| Compound | System | Theory | Remark | Overall migration barrier of the domain wall past the defect in the easier direction [eV] | Ea for domain-wall motion past the defect (overall, hard direction) [eV] |
|---|---|---|---|---|---|
| Y in place of Zr paired with a vacancy of O at the 180° domain wall on (010) in polar orthorhombic (Pca21) ZrO2 | with the tetragonal pattern kept and the polar layers in register, charge +1, defect at (0, 0, 0) and (0.25, -0.25, 0.25) of the non-polar parent's cell, 3-fold O site, one defect per 54 Å² of wall, wall moving with oxygen staying in its cation tetrahedron | HSE06 on r2SCAN+rVV10 geometries | not checked against measurements; the defect's form is only metastable; the wall slides freely from some places; uncorrected for its images' field, which can attract the wall | 0.449 | 0.482 |
| vacancy of O at the head-to-tail 90° domain wall on (101) in tetragonal PbTiO3 | defect of charge +2 located at (0.5, 0, 0.5) in the paraelectric parent cell, one per 89 Å² of wall area | r2SCAN on r2SCAN+rVV10 geometries | not checked against measurements; the periodic cell distorts the wall's potential step; uncorrected for its images' field, which can attract the wall; a lower bound | 0.301 | 0.415 |
| (Sc_Ga, O_N) defect pair at the 180° domain wall parallel to (10-10) in hexagonal wurtzite GaN | zigzag IDB*, defect charge +1 e, positions (0.333, 0.667, 0) and (-0.333, 0.333, 0) in fractions of the non-polar parent unit cell, 1 defect/99 Å² of domain wall, wall constrained to stay flat while moving | r2SCAN on r2SCAN+rVV10 geometries | not checked against measurements; the path didn't fully converge; uncorrected for its images' field, which can attract the wall | 3.693 | 3.710 |
| Sc substituting for Al paired with an N vacancy at the 180° domain wall on (10-10) in wurtzite AlN | zigzag IDB*, defect charge +1 e, positions (0.333, 0.667, 0) and (-0.333, 0.333, 0) in fractions of the non-polar parent unit cell, 1 defect/185 Å² of domain wall, wall constrained to stay flat while moving | HSE06 on r2SCAN+rVV10 geometries | not checked against measurements; the path didn't fully converge; uncorrected for its images' field, which can attract the wall | 6.294 | 6.297 |